Calculated properties

According to r²SCAN, neutral Vac<sub>Ag</sub> (site 1 of 2) in Ag<sub>3</sub>BiSe<sub>4</sub> (Pmn2<sub>1</sub>) (32-atom cell, from the pure elements) (remark: doubtful: a reported test of magnetic order or of stability may not show what is said of it) has an energy of formation of 0.64 eV.
According to HSE, neutral Se<sub>Sn</sub> (3-fold site) in Ge<sub>2</sub>SeSn<sub>2</sub>Te<sub>3</sub> (R3m) (32-atom cell, from the pure elements) (remark: doubtful: it includes the strain energy of another functional's geometry) has an energy of formation of 1.75 eV.
According to optPBE-vdW, neutral Vac<sub>Cd</sub> (site 1 of 2) in Cd<sub>2</sub>S<sub>7</sub>Zn<sub>5</sub> (R3m) (42-atom cell, from the pure elements) (remark: doubtful: it includes the strain energy of another functional's geometry) has an energy of formation of 2.99 eV.
According to TPSS, a neutral Se vacancy (site 2 of 3) in Pb7Se6Te (P-1) (28-atom cell, from the pure elements) (remark: doubtful: it includes the strain energy of another functional's geometry) has an energy of formation of 2.45 eV.
According to HSE, neutral Vac<sub>Ge</sub> (next to 6 Pd, 2 Ti and 1 W) in Ge<sub>3</sub>Pd<sub>3</sub>Ti<sub>2</sub>W (Amm2) (36-atom cell, from the pure elements) (remark: doubtful: it includes the strain energy of another functional's geometry) has an energy of formation of 1.59 eV.
According to HSE, neutral Vac<sub>Sr</sub> in Ir<sub>4</sub>Sn<sub>3</sub>Sr<sub>2</sub>Zn (P-4m2) (30-atom cell, from the pure elements) (remark: doubtful: it includes the strain energy of another functional's geometry) has an energy of formation of 3.76 eV.
At the HSE level, neutral Vac<sub>Cu</sub> in Al<sub>3</sub>Cu<sub>2</sub>Sc (P6/mmm) (36-atom cell, from the pure elements) (remark: doubtful: it includes the strain energy of another functional's geometry) shows an energy of formation of 0.73 eV.
At the r²SCAN level, a neutral Ti vacancy in TiRu4Al3 (I4/mmm) (32-atom cell, from the pure elements) shows an energy of formation of 5.44 eV.